crystal, space group, theory, density of states at the Fermi energy [per eV per atom]
Co1 Fe3 Mo2, "P63/mmc, #194", r2SCAN, 0.91
Ca1 Mn1 Sb2, "P4/nmm, #129", r²SCAN+rVV10, 0.15
Ge6 La1 Mn6, "Amm2, #38", r2SCAN, 0.35
Cu3 Ir1 Sn4 Sr2, "P-4m2, #115", r2SCAN, 0.46
Rh2 Si1, "Fm-3m, #225", r2SCAN, 0.58
Ba1 Pd2 Sb2, "P21/m, #11", r²SCAN+rVV10, 0.47
Co1 La1 P1, "P63/mmc, #194", r2SCAN, 0.66
ZrNiZnIn, F-43m, r2SCAN, 0.37
Ti2GeN, R-3m, r2SCAN, 0.55
NiRhPdGa, F-43m, r2SCAN, 0.97
Au5 Ba1 Si2, "Pnma, #62", r2SCAN, 0.28
MgZr2Zn2, P4/mbm, r2SCAN, 0.56
Ag1 Ga2 Sc8, "C2/m, #12", r2SCAN, 0.64
Ga1 Mn3 Ti2, "P63/mmc, #194", r2SCAN, 0.81
Fe1 Ga1 Ta4, "P4/mcc, #124", r2SCAN, 0.63
C1 Mo2 Si2 Y1, "P4/mmm, #123", r2SCAN, 0.46